Simulation summary

Task: estimate the r²SCAN+rVV10 result for a shorted KNbO3 FeCAP (P4mm phase, (001) orientation) with LaO-terminated LaNiO3(001) on both sides (17 cation planes thick, ending in NbO2, cubic perovskite LaNiO3 strained to fit the film, started as one domain, polarity named as it started, at the interface that the polarization points away from) (remark: not checked against measurements; the film split into two opposed domains, so its polarization and field are only means).
Answer: vertical distance between the outermost film cations and the electrode's surface plane 2.14 Å, vertical buckling in the electrode's terminating layer at the interface 0.26 Å, areal Bader charge density of the nearer half of the electrode 0.89 e/nm², average net charge on the film's outermost oxygen atoms from Bader analysis -1.30 e and z(outermost O) − z(outermost cations) in the film (z pointing outward) 0.19 Å

Task: estimate the r²SCAN+rVV10 result for an MFM capacitor at V = 0 (film: Pca21 HfO2 (001), both electrodes: W (110)) (8 cation planes thick, bcc W strained to fit the film, abrupt single-domain model, polarization counted from cubic fluorite, with 1/2 O added and 1/2 H added for each outermost cation at its top interface, polarized away from the top interface, at the interface that the polarization points away from) (remark: not checked against measurements).
Answer: vertical distance between the outermost film cations and the electrode's surface plane 3.02 Å, vertical buckling in the electrode's terminating layer at the interface 0.35 Å, areal Bader charge density of the nearer half of the electrode 8.10 e/nm², average net charge on the film's outermost hydrogen atoms from Bader analysis -0.48 e, average net charge on the film's outermost oxygen atoms from Bader analysis -1.22 e and z(outermost H) − z(outermost cations) in the film (z pointing outward) 1.69 Å

Q: What does r²SCAN+rVV10 give for a shorted metal/AlN/metal structure ((0001)-oriented wurtzite film, Ru(0001) electrodes) (8 cation planes thick, hcp Ru strained to fit the film, abrupt single-domain model, with 1/3 N added for each outermost cation at its top interface, polarized away from the top interface, at the interface that the polarization points toward) (remark: not checked against measurements)?
A: The vertical distance between the outermost film cations and the electrode's surface plane is 2.49 Å, the vertical buckling in the electrode's terminating layer at the interface is 0.05 Å, the areal Bader charge density of the nearer half of the electrode is -5.52 e/nm², the average net charge on the film's outermost nitrogen atoms from Bader analysis is -2.38 e and the z(outermost N) − z(outermost cations) in the film (z pointing outward) is -0.61 Å.

Task: estimate the r²SCAN+rVV10 result for a metal-ferroelectric-metal stack of (001)-oriented P4mm PbZr0.5Ti0.5O3 and Ni(001) electrodes at zero bias (17 cation planes thick, ending in PbO, ordered alloy, fcc Ni strained to fit the film, single domain, at the interface that the polarization points away from) (remark: not checked against measurements; an interface reacted).
Answer: vertical distance between the outermost film cations and the electrode's surface plane 2.42 Å, vertical buckling in the electrode's terminating layer at the interface 0.23 Å, areal Bader charge density of the nearer half of the electrode 2.88 e/nm², mean magnetic moment in the electrode's first plane 0.74 μB, average net charge on the film's outermost oxygen atoms from Bader analysis -1.17 e and z(outermost O) − z(outermost cations) in the film (z pointing outward) 1.44 Å

Task: estimate the r²SCAN+rVV10 result for a shorted FeCAP made of (001)-oriented Pca21 Hf0.5Zr0.5O2 and (111)-oriented, nitrogen-terminated TiN electrodes (4 cation planes thick, ordered alloy, rock-salt TiN strained to fit the film, abrupt single-domain model, polarization counted from cubic fluorite, polarity named as it started, at the interface that the polarization points away from) (remark: not checked against measurements; the film didn't stay uniform, so its phase and any polarization are only the starting ones; an electrode reconstructed; the film reconstructed here).
Answer: vertical distance between the outermost film cations and the electrode's surface plane 3.70 Å, vertical buckling in the electrode's terminating layer at the interface 0.28 Å, areal Bader charge density of the nearer half of the electrode 3.03 e/nm², average net charge on the film's outermost oxygen atoms from Bader analysis -1.27 e and z(outermost O) − z(outermost cations) in the film (z pointing outward) 1.41 Å

Task: estimate the r²SCAN+rVV10 result for a parallel-plate capacitor of wurtzite-type Ga0.67Sc0.33N(0001) with both Ta(110) plates grounded (8 cation planes thick, ordered alloy with zigzag chains of the rarer cation, bcc Ta strained to fit the film, single domain, at the interface that the polarization points away from) (remark: not checked against measurements; the electrode is strained by up to 6.4%; an interface reacted).
Answer: vertical distance between the outermost film cations and the electrode's surface plane 2.29 Å, vertical buckling in the electrode's terminating layer at the interface 0.30 Å, areal Bader charge density of the nearer half of the electrode 11.73 e/nm², average net charge on the film's outermost nitrogen atoms from Bader analysis -1.70 e and z(outermost N) − z(outermost cations) in the film (z pointing outward) 3.34 Å

Q: What does r²SCAN+rVV10 give for an MFM capacitor at V = 0 (film: Pca21 Hf0.5Zr0.5O2 (001), both electrodes: W (110)) (8 cation planes thick, ordered alloy, bcc W strained to fit the film, single domain, polarization counted from cubic fluorite, with Ga in place of all the outermost cations and 1/2 O removed for each outermost cation at its top interface, polarized toward the top interface, at the interface that the polarization points toward) (remark: not checked against measurements; an interface reacted)?
A: The vertical distance between the outermost film cations and the electrode's surface plane is 2.33 Å, the vertical buckling in the electrode's terminating layer at the interface is 0.29 Å, the areal Bader charge density of the nearer half of the electrode is 3.61 e/nm², the average net charge on the film's outermost oxygen atoms from Bader analysis is -1.10 e and the z(outermost O) − z(outermost cations) in the film (z pointing outward) is 1.12 Å.

Q: What does r²SCAN+rVV10 give for a parallel-plate capacitor of wurtzite-type Al0.67Sc0.33N(0001) with both Mo(110) plates grounded (8 cation planes thick, ordered alloy with zigzag chains of the rarer cation, bcc Mo strained to fit the film, abrupt single-domain model, with 1 N removed and 1 O added for each outermost cation at its top interface, polarized away from the top interface, at the interface that the polarization points away from) (remark: not checked against measurements)?
A: The vertical distance between the outermost film cations and the electrode's surface plane is 2.82 Å, the vertical buckling in the electrode's terminating layer at the interface is 0.34 Å, the areal Bader charge density of the nearer half of the electrode is -1.16 e/nm², the average net charge on the film's outermost oxygen atoms from Bader analysis is -1.64 e and the z(outermost O) − z(outermost cations) in the film (z pointing outward) is 0.32 Å.

Task: estimate the r²SCAN+rVV10 result for a short-circuited capacitor of monoclinic P21/c Hf0.5Zr0.5O2 (001) between O-terminated RuO2(100) electrodes (8 cation planes thick, ordered alloy, clamped to the polar phase's lattice, twofold axis a along the polar phase's long axis, rutile RuO2 strained to fit the film, abrupt single-domain model, at the narrower of its two interfaces) (remark: not checked against measurements; the film reconstructed here).
Answer: vertical distance between the outermost film cations and the electrode's surface plane 1.82 Å, vertical buckling in the electrode's terminating layer at the interface 0.62 Å, areal Bader charge density of the nearer half of the electrode -1.30 e/nm², average net charge on the film's outermost oxygen atoms from Bader analysis -1.15 e and z(outermost O) − z(outermost cations) in the film (z pointing outward) 1.25 Å

Q: What does r²SCAN+rVV10 give for an MFM capacitor at V = 0 (film: Pca21 HfO2 (111), both electrodes: Ru (0001)) (6 cation planes thick, hcp Ru strained to fit the film, abrupt single-domain model, polarization counted from cubic fluorite, with 1/2 O added and 1/2 H added for each outermost cation at its top interface, polarized away from the top interface, at the interface that the polarization points away from) (remark: not checked against measurements)?
A: The vertical distance between the outermost film cations and the electrode's surface plane is 3.41 Å, the vertical buckling in the electrode's terminating layer at the interface is 0.27 Å, the areal Bader charge density of the nearer half of the electrode is 4.79 e/nm², the average net charge on the film's outermost hydrogen atoms from Bader analysis is 0.16 e, the average net charge on the film's outermost oxygen atoms from Bader analysis is -1.21 e and the z(outermost H) − z(outermost cations) in the film (z pointing outward) is 2.39 Å.

Q: What does r²SCAN+rVV10 give for a shorted PbTiO3 FeCAP (P4mm phase, (001) orientation) with RuO2-terminated SrRuO3(001) on both sides (17 cation planes thick, ending in PbO, cubic perovskite SrRuO3 strained to fit the film, abrupt single-domain model, with La in place of all the outermost cations at its top interface, polarized away from the top interface, at the interface that the polarization points away from) (remark: not checked against measurements)?
A: The vertical distance between the outermost film cations and the electrode's surface plane is 1.99 Å, the vertical buckling in the electrode's terminating layer at the interface is 0.10 Å, the areal Bader charge density of the nearer half of the electrode is -2.71 e/nm², the average net charge on the film's outermost oxygen atoms from Bader analysis is -1.23 e and the z(outermost O) − z(outermost cations) in the film (z pointing outward) is 0.07 Å.

Task: estimate the r²SCAN+rVV10 result for the WN(0001)/w-Zn0.67Mg0.33O(0001)/WN(0001) junction in short circuit with W termination of both electrodes (8 cation planes thick, ordered alloy with zigzag chains of the rarer cation, NiAs-type WN strained to fit the film, single domain, at the interface that the polarization points away from) (remark: not checked against measurements; an interface reacted).
Answer: vertical distance between the outermost film cations and the electrode's surface plane 2.59 Å, vertical buckling in the electrode's terminating layer at the interface 0.20 Å, areal Bader charge density of the nearer half of the electrode 6.72 e/nm², average net charge on the film's outermost oxygen atoms from Bader analysis -1.27 e and z(outermost O) − z(outermost cations) in the film (z pointing outward) 1.32 Å

Q: What does r²SCAN+rVV10 give for an MFM capacitor at V = 0 (film: Pca21 Hf0.5Zr0.5O2 (001), both electrodes: Cr (110)) (8 cation planes thick, ordered alloy, bcc Cr strained to fit the film, abrupt single-domain model, polarization counted from cubic fluorite, at the interface that the polarization points toward) (remark: not checked against measurements; the electrode is strained by up to 5.4%)?
A: The vertical distance between the outermost film cations and the electrode's surface plane is 2.44 Å, the vertical buckling in the electrode's terminating layer at the interface is 0.59 Å, the areal Bader charge density of the nearer half of the electrode is 0.35 e/nm², the average net charge on the film's outermost oxygen atoms from Bader analysis is -1.31 e and the z(outermost O) − z(outermost cations) in the film (z pointing outward) is 0.94 Å.

Task: estimate the r²SCAN+rVV10 result for a shorted capacitor of wurtzite ZnO (0001) between NiAl(110) electrodes (8 cation planes thick, CsCl-type NiAl strained to fit the film, abrupt single-domain model, at the interface that the polarization points toward) (remark: not checked against measurements).
Answer: vertical distance between the outermost film cations and the electrode's surface plane 2.34 Å, vertical buckling in the electrode's terminating layer at the interface 0.23 Å, areal Bader charge density of the nearer half of the electrode -0.66 e/nm², average net charge on the film's outermost oxygen atoms from Bader analysis -1.25 e and z(outermost O) − z(outermost cations) in the film (z pointing outward) -0.69 Å

Q: What does r²SCAN+rVV10 give for a NiAl(001)/PbZr0.5Ti0.5O3(001)/NiAl(001) capacitor (P4mm film, Ni-terminated electrodes) under short-circuit boundary conditions (16 cation planes thick, ending in (Zr,Ti)O2 below and PbO above, ordered alloy, CsCl-type NiAl strained to fit the film, abrupt single-domain model, polarized toward the top interface, at the interface that the polarization points toward) (remark: not checked against measurements)?
A: The vertical distance between the outermost film cations and the electrode's surface plane is 2.22 Å, the vertical buckling in the electrode's terminating layer at the interface is 0.39 Å, the areal Bader charge density of the nearer half of the electrode is -0.74 e/nm², the average net charge on the film's outermost oxygen atoms from Bader analysis is -1.22 e and the z(outermost O) − z(outermost cations) in the film (z pointing outward) is -0.19 Å.

Q: What does r²SCAN+rVV10 give for a shorted capacitor of polar (Pca21) Hf0.5Zr0.5O2 (001) between HfN(001) electrodes (8 cation planes thick, ordered alloy, rock-salt HfN strained to fit the film, abrupt single-domain model, polarization counted from cubic fluorite, at the interface that the polarization points away from) (remark: not checked against measurements; the film became distorted at an interface; the film reconstructed here)?
A: The vertical distance between the outermost film cations and the electrode's surface plane is 2.78 Å, the vertical buckling in the electrode's terminating layer at the interface is 0.22 Å, the areal Bader charge density of the nearer half of the electrode is 1.98 e/nm², the average net charge on the film's outermost oxygen atoms from Bader analysis is -1.37 e and the z(outermost O) − z(outermost cations) in the film (z pointing outward) is 0.76 Å.

Q: What does r²SCAN+rVV10 give for a shorted Pt(110)/t-HfO2(100) (P42/nmc)/Pt(110) capacitor (8 cation planes thick, clamped to the polar phase's lattice, pseudocubic indices, fourfold axis in the plane along the polar phase's long axis, fcc Pt strained to fit the film, abrupt single-domain model, at the wider of its two interfaces) (remark: not checked against measurements; the electrode is strained by up to 6.2%; the film didn't stay uniform, so its phase and any polarization are only the starting ones; an electrode reconstructed; the film reconstructed here)?
A: The vertical distance between the outermost film cations and the electrode's surface plane is 2.67 Å, the vertical buckling in the electrode's terminating layer at the interface is 0.76 Å, the areal Bader charge density of the nearer half of the electrode is -0.33 e/nm², the average net charge on the film's outermost oxygen atoms from Bader analysis is -1.17 e and the z(outermost O) − z(outermost cations) in the film (z pointing outward) is 1.00 Å.

Q: What does r²SCAN+rVV10 give for a shorted capacitor of tetragonal (P4mm) KNbO3 (001) between Au(001) electrodes (16 cation planes thick, ending in NbO2 below and KO above, fcc Au strained to fit the film, abrupt single-domain model, polarized toward the top interface, at the interface that the polarization points away from) (remark: not checked against measurements)?
A: The vertical distance between the outermost film cations and the electrode's surface plane is 2.96 Å, the vertical buckling in the electrode's terminating layer at the interface is 0.11 Å, the areal Bader charge density of the nearer half of the electrode is -0.08 e/nm², the average net charge on the film's outermost oxygen atoms from Bader analysis is -1.21 e and the z(outermost O) − z(outermost cations) in the film (z pointing outward) is 0.21 Å.

Task: estimate the r²SCAN+rVV10 result for a shorted FeCAP made of (001)-oriented Pca21 Hf0.5Zr0.5O2 and (111)-oriented, tantalum-terminated TaN electrodes (8 cation planes thick, ordered alloy, rock-salt TaN strained to fit the film, abrupt single-domain model, polarization counted from cubic fluorite, with 1/2 H added for each outermost cation at its top interface, polarized toward the top interface, at the interface that the polarization points away from) (remark: not checked against measurements; an electrode reconstructed).
Answer: vertical distance between the outermost film cations and the electrode's surface plane 2.81 Å, vertical buckling in the electrode's terminating layer at the interface 0.18 Å, areal Bader charge density of the nearer half of the electrode 4.98 e/nm², average net charge on the film's outermost oxygen atoms from Bader analysis -1.35 e and z(outermost O) − z(outermost cations) in the film (z pointing outward) 1.60 Å

Q: What does r²SCAN+rVV10 give for a shorted FeCAP made of (001)-oriented Pca21 HfO2 and (111)-oriented, titanium-terminated TiN electrodes (8 cation planes thick, rock-salt TiN strained to fit the film, abrupt single-domain model, polarization counted from cubic fluorite, with 1/2 F added for each outermost cation at its top interface, polarized away from the top interface, at the interface that the polarization points away from) (remark: not checked against measurements)?
A: The vertical distance between the outermost film cations and the electrode's surface plane is 2.89 Å, the vertical buckling in the electrode's terminating layer at the interface is 0.21 Å, the areal Bader charge density of the nearer half of the electrode is 7.38 e/nm², the average net charge on the film's outermost fluorine atoms from Bader analysis is -0.82 e, the average net charge on the film's outermost oxygen atoms from Bader analysis is -1.37 e and the z(outermost F) − z(outermost cations) in the film (z pointing outward) is 1.12 Å.